Q: What does B2GP-PLYP-D3(BJ)//ωB97X-D3(BJ) give for the gas-phase reaction e + SrBr → Br⁺ + Sr + 2e (remark: not checked against measurements)?
A: The thermodynamic energy threshold E_thr at 0 K is 15.40 eV.

Q: What does B2GP-PLYP-D3(BJ)//ωB97X-D3(BJ) give for dissociative electron attachment to gas-phase LaH2(NH2) yielding H⁻ and LaH(NH2) (remark: not checked against measurements)?
A: The thermodynamic energy threshold E_thr at 0 K is 2.31 eV.

Q: What does CCSD(T)//ωB97X-D3(BJ) give for the gas-phase dissociative ionization e⁻ + TaCl(OEt) → Ta(OEt)⁺ + Cl + 2 e⁻ (remark: not checked against measurements; a ground state's spin is unsure)?
A: The thermodynamic energy threshold E_thr at 0 K is 11.87 eV.

Q: What does PBE0-D3(BJ)//ωB97X-D3(BJ) give for the gas-phase ion-pair formation e⁻ + Ru(allyl)Br(CO)2 → Ru(allyl)Br(CO)⁻ + CO⁺ + e⁻ (remark: not checked against measurements)?
A: The thermodynamic energy threshold E_thr at 0 K is 13.53 eV.

Task: estimate the B2GP-PLYP-D3(BJ)//ωB97X-D3(BJ) result for the gas-phase dissociative electron attachment e⁻ + GeMe3Cl → GeMe3⁻ + Cl (remark: not checked against measurements).
Answer: thermodynamic energy threshold E_thr at 0 K 3.31 eV

Task: estimate the CCSD(T)//ωB97X-D3(BJ) result for the gas-phase ion-pair formation e⁻ + TiCpH2 → TiCpH⁺ + H⁻ + e⁻ (remark: not checked against measurements).
Answer: thermodynamic energy threshold E_thr at 0 K 8.43 eV

Q: What does ωB97M-V//ωB97X-D3(BJ) give for the gas-phase dissociative ionization e⁻ + WOCl4(NCMe) → WOCl3(NCMe)⁺ + Cl + 2 e⁻ (NCMe: acetonitrile) (remark: not checked against measurements)?
A: The thermodynamic energy threshold E_thr at 0 K is 10.04 eV.

Q: What does PBE0-D3(BJ)//ωB97X-D3(BJ) give for the gas-phase ion-pair formation e⁻ + MoCl3(OEt) → MoCl3⁻ + OEt⁺ (rearranged) + e⁻ (remark: not checked against measurements)?
A: The thermodynamic energy threshold E_thr at 0 K is 7.20 eV.

Q: What does CCSD(T)//ωB97X-D3(BJ) give for the gas-phase DEA reaction e⁻ + SBr → S⁻ + Br (remark: not checked against measurements)?
A: The thermodynamic energy threshold E_thr at 0 K is 0.36 eV.

Q: What does r2SCAN-D4//ωB97X-D3(BJ) give for the gas-phase dissociative ionization e⁻ + Mo(PhEt)(CO)2 → Mo(PhEt)(CO) + CO⁺ + 2 e⁻ (PhEt: ethylbenzene) (remark: not checked against measurements)?
A: The thermodynamic energy threshold E_thr at 0 K is 16.22 eV.

Task: estimate the B2GP-PLYP-D3(BJ)//ωB97X-D3(BJ) result for Rh(OH)(g) + e⁻ → Rh(g) + OH⁻(g) (remark: not checked against measurements; a ground state's spin is unsure; an atom's spin-orbit lowering may be too small).
Answer: thermodynamic energy threshold E_thr at 0 K 1.22 eV

Task: estimate the r2SCAN-D4//ωB97X-D3(BJ) result for the gas-phase dissociative electron attachment e⁻ + Zn(allyl)Cl → ZnCl + allyl⁻ (remark: not checked against measurements).
Answer: thermodynamic energy threshold E_thr at 0 K 1.90 eV

Q: What does B2GP-PLYP-D3(BJ)//ωB97X-D3(BJ) give for the gas-phase ion-pair formation e⁻ + MoO2Et → Mo(O)Et⁺ (rearranged) + O⁻ + e⁻ (remark: not checked against measurements; a ground state's spin is unsure)?
A: The thermodynamic energy threshold E_thr at 0 K is 12.71 eV.

Task: estimate the r2SCAN-D4//ωB97X-D3(BJ) result for the gas-phase ion-pair formation e⁻ + MoCp(CO)2(NO) → Mo(CO)2(NO)⁺ + Cp⁻ + e⁻ (remark: not checked against measurements).
Answer: thermodynamic energy threshold E_thr at 0 K 10.02 eV

Task: estimate the PBE0-D3(BJ)//ωB97X-D3(BJ) result for the gas-phase dissociative electron attachment e⁻ + nBuNH2 → NH2CH2CH2⁻ + C2H5 (parent molecule: butylamine) (remark: not checked against measurements).
Answer: thermodynamic energy threshold E_thr at 0 K 3.47 eV

Q: What does ωB97M-V//ωB97X-D3(BJ) give for the gas-phase dissociative ionization e⁻ + GaBr → Ga + Br⁺ + 2 e⁻ (remark: not checked against measurements)?
A: The thermodynamic energy threshold E_thr at 0 K is 15.79 eV.